Calculated properties

| Formula | Method | Remark | Result |
|---|---|---|---|
| junction between Ga0.9375In0.0625Sb and In0.0625Ga0.9375As0.25Sb0.75, strained to InAs (001) | HSE06 + SOC | - | conduction band offset (second layer relative to the first layer) -0.245 eV; valence band offset (first layer relative to the second layer) 0.095 eV; calculated Eg(first layer) 0.516 eV; calculated Eg(second layer) 0.367 eV |
| Fm-3m SrF2(110) on Fm-3m Au(110) | r2SCAN+rVV10 | an idealized interface; this method failed its lab check | clamped-ion interfacial 1/C 2.5 m²/F; interface contribution to EOT (frozen ions) 0.9 Å |
| Tl(0001) on a LaPO4(001) substrate | r2SCAN+rVV10 | - | film–substrate separation 2.29 Å |
| PdCoO2(0001) grown on hexagonal BN(0001) | r2SCAN+rVV10 | - | shortest nearest-neighbour distance across the interface 2.17 Å; interface dipole barrier 1.28 eV |